Simulation summary

Formula	Symmetry	System	Method	Remark	Result
NiAl	Pm-3m	random substitution of aluminum by hafnium, 24% of Al sites, equivalent to 11.8 per 100 total lattice sites	r2SCAN on PBEsol geometries	not fully relaxed	electronic density of states at the Fermi energy, N(EF) 0.44 states/(eV atom)
TiSi2	Cmcm	unsupported Ø 1.36 nm nanowire with [100] axial orientation, made, 36 atoms/cell, cell formula Ti12Si24	PBEsol on rescaled r2SCAN geometries	functionals differ widely on its moments; its moments gain little, and may vanish with more k-points	electronic density of states at the Fermi energy, N(EF) 0.691 states/(eV atom)
CoSi	P213	unsupported Ø 1.35 nm nanowire with [110] axial orientation, made, 84 atoms/cell, cell formula Co42Si42	PBEsol on rescaled r2SCAN geometries	-	electronic density of states at the Fermi energy, N(EF) 0.590 states/(eV atom)
TaSi2	P6222	free-standing (10-10) nanofilm (thickness 1.61 nm), 23 atomic planes, both surfaces truncated at the Si plane 0.66 Å above the next Si plane	RPBE on rescaled r2SCAN geometries	-	electronic density of states at the Fermi energy, N(EF) 0.462 states/(eV atom)
W	Im-3m	random substitution of tungsten by sulfur, 3.0 defects per 100 lattice sites	r2SCAN on PBEsol geometries	-	electronic density of states at the Fermi energy, N(EF) 0.42 states/(eV atom)
Al3Zr	I4/mmm	free-standing (001) nanofilm (thickness 3.66 nm), D0₂₃, 25 atomic layers, symmetric Al termination, cleaved 2.14 Å above the next Al–Zr plane	PBEsol + non-self-consistent spin-orbit coupling on rescaled r2SCAN geometries	-	electronic density of states at the Fermi energy, N(EF) 0.359 states/(eV atom)
Rh	Fm-3m	free-standing 3.95 nm thick (111) film, 18 atomic layers	PBEsol on rescaled r2SCAN geometries	functionals differ widely on its moments	electronic density of states at the Fermi energy, N(EF) 1.30 states/(eV atom)
NiSi	Pnma	free-standing (010) nanofilm (thickness 3 nm), slab of 18 atomic layers, ordered H adlayer (3.5 atoms/nm²) on the top surface	r²SCAN	-	density of states at the Fermi energy per conductor atom 0.266 states/(eV atom)
Mo	Im-3m	randomly placed F atoms on Mo sites, 12.0 per 100 lattice sites	r2SCAN on PBEsol geometries	the lattice partly rebuilt itself on relaxing	electronic density of states at the Fermi energy, N(EF) 0.60 states/(eV atom)
WSi2	I4/mmm	free-standing 2.04 nm diameter [100] nanowire, 78 atoms per repeat, as W26Si52	r²SCAN	magnetic here, unlike the bulk, perhaps spuriously; functionals differ widely on its moments; its moments gain little, and may vanish with more k-points	electronic density of states at the Fermi energy, N(EF) 0.374 states/(eV atom)
OsSi	Pm-3m	free-standing (110) nanofilm (thickness 2.29 nm), 11-atomic-layer-thick film	PBEsol on rescaled r2SCAN geometries	-	electronic density of states at the Fermi energy, N(EF) 0.301 states/(eV atom)
Al3Sc	Pm-3m	boron atoms inserted at random interstitial positions, 12.0 defects per 100 lattice sites	r2SCAN on PBEsol geometries	-	electronic density of states at the Fermi energy, N(EF) 0.34 states/(eV atom)
NbP	I41md	free-standing (112) nanofilm (thickness 0.66 nm), 6 atomic planes, different top and bottom terminations (top: Nb), ordered array of 3.4 H adatoms per nm² on the upper surface	PBEsol + non-self-consistent spin-orbit coupling on rescaled r2SCAN geometries	-	density of states at the Fermi energy per conductor atom 0.643 states/(eV atom)
Mo3Al	Pm-3n	unsupported Ø 0.97 nm nanowire with [100] axial orientation, made, 24 atoms/cell, cell formula Al6Mo18	PBEsol on rescaled r2SCAN geometries	functionals differ widely on its moments	electronic density of states at the Fermi energy, N(EF) 0.912 states/(eV atom)
OsAl	Pm-3m	unsupported Ø 0.57 nm nanowire with [110] axial orientation, made, 8 atoms/cell, cell formula Al4Os4	PBEsol on rescaled r2SCAN geometries	partly reconstructed from the ideal cut	electronic density of states at the Fermi energy, N(EF) 0.384 states/(eV atom)
TiN	Fm-3m	free-standing 1.06 nm thick (100) film, 5 atomic layers, with 5.6 N atoms/nm² adsorbed in an ordered layer on the top face	RPBE on rescaled r2SCAN geometries	-	density of states at the Fermi energy per conductor atom 0.409 states/(eV atom)
TiSi	Pnma	unsupported Ø 0.48 nm nanowire with [001] axial orientation, made, 6 atoms/cell, cell formula Ti3Si3	PBEsol on rescaled r2SCAN geometries	partly reconstructed from the ideal cut; functionals differ widely on its moments	broadened density of states at the Fermi level (EF in the band gap) 0.727 states/(eV atom)
PtAl2	Fm-3m	unsupported Ø 0.46 nm nanowire with [110] axial orientation, made, 4 atoms/cell, cell formula Al3Pt	PBEsol on rescaled r2SCAN geometries	-	electronic density of states at the Fermi energy, N(EF) 0.849 states/(eV atom)
Pt2Si	I4/mmm	free-standing 0.81 nm thick (112) film, 4 atomic layers	PBEsol on rescaled r2SCAN geometries	-	electronic density of states at the Fermi energy, N(EF) 0.366 states/(eV atom)
Ni2Si	Pnma	randomly placed Ni atoms on Si sites, 6.2 per 100 lattice sites, or 19% of the Si sites, begun with parallel moments	LDA on PBEsol geometries	-	electronic density of states at the Fermi energy, N(EF) 0.61 states/(eV atom)
Al	Fm-3m	random substitution of aluminum by antimony, 2.9 defects per 100 lattice sites	LDA on PBEsol geometries	-	electronic density of states at the Fermi energy, N(EF) 0.42 states/(eV atom)
Co	P63/mmc	unsupported Ø 1.34 nm nanowire with [0001] axial orientation, made, 54-atom repeat unit	RPBE on rescaled PBEsol geometries	a lower magnetic state may have been missed	electronic density of states at the Fermi energy, N(EF) 0.840 states/(eV atom)